Calculations on a (111) slab of Ca8Rh (space group No. 225) (6.4 Å thin film) with PET-OMat-S (machine-learned potential) yield a surface energy γ of 0.30 J/m2.

With optPBE-vdW, we obtain for a Cd substitutional on Cr in AgCrTiS4 (space group No. 10) (site fraction 1/4) (remark: doubtful: it includes the strain energy of another functional's geometry) a substitution energy E_sub of 2.10 eV.